When MnFe2Al2 (Cmmm) is calculated with r2SCAN meta-GGA, the modulus of rigidity is 67 GPa and the Young's modulus E is 170 GPa.